{"formula": "WMo₃", "sg": "P2/m", "case": "+4.5% uniaxial strain along [100]", "xc": "DFT (PBE)", "density of electronic states g(E) within roughly 0.2 eV on either side of the Fermi level [states/eV per atom]": 0.591, "average electron speed at the Fermi level [10⁵ m/s]": 6.686, "energy difference ΔE with respect to the unstrained lattice [meV atom⁻¹]": 25.91, "uniaxial stress (tension positive) [GPa]": 11.31}